Computed values

yttrium molybdenum oxide Y2MoO5 [Pnma, #62], for T = 600 K
functional: r2SCAN+U
wavenumber below which modes carry 50% of the heat in a polycrystal with 100 nm grains: 92 1/cm
wavenumber below which modes carry 90% of the heat in a polycrystal with 100 nm grains: 234 1/cm

tetratin triphosphide [R-3m, #166]
functional: PBEsol+SOC
temperature coefficient of resistivity at 300 K: 0.37 % per K
ρ(77 K): 2.7 μΩ-cm
lowest 8 nm nanowire resistivity among the three axes at 300 K: 30 μΩ-cm
current-weighted MFP at 300 K: 10 nm
Drude relaxation time at 300 K: 11 fs
Wiedemann–Franz electronic thermal conductivity at 300 K: 39 W m-1 K-1

K4OBr2 [I4/mmm, #139]
functional: r2SCAN+rVV10
frequency-pressure slope of the highest phonon mode: 31.1 cm-1/GPa
γi of the highest-frequency mode: 2.06
lowest Grüneisen parameter among modes from 50 cm-1 upward: -0.6
bulk modulus: 20 GPa

Sr2Bi3 intermetallic [Pnna, #52]
functional: r2SCAN+SOC
remark: The undoped crystal's own electrons and holes change the coefficient by 10 μV/K or more up to 10²¹ per cm³ at 300 K, up to 10²¹ at 600 K and up to 10²¹ at 900 K, and the second set's often at heavier doping and lower temperature too. Those values, of which some even have their sign reversed, hang on the overlap, and on giving electrons and holes the same relaxation time. r2SCAN can close a real gap. HSE06 gives these bands no gap
thermopower S (undoped, c direction, 300 K): -6 μV/K
thermopower S (undoped, c direction, 600 K): -11 μV/K
thermopower S (undoped, c direction, 900 K): -16 μV/K

ordered Ba0.5Sr0.5S [R-3m, #166], electrons in the conduction band
functional: HSE06+SOC
thermopower S with 1e+18 carriers/cm³ at 600 K: -588 μV/K
thermopower S with 1e+19 carriers/cm³ at 600 K: -390 μV/K
thermopower S with 1e+20 carriers/cm³ at 600 K: -201 μV/K
thermopower S with 1e+21 carriers/cm³ at 600 K: -63 μV/K

Ba6Co2ON6 [R-3, #148]
functional: DFT-r2SCAN
cell volume per atom: 20.8 Å^3/atom

Ca2Cr2O5 [Ima2]
functional: r2SCAN+U
magnetic moment per atom: 0.00 μ_B/atom

enargite (Cu3AsS4), for T = 300 K
functional: DFT-r2SCAN
lattice thermal conductivity along the a axis within a single 100 nm grain: 2.4 W m-1 K-1
κL along b in a single 100 nm grain: 2.2 W m-1 K-1
lattice contribution to the thermal conductivity along c within one grain of size 100 nm: 2.6 W m-1 K-1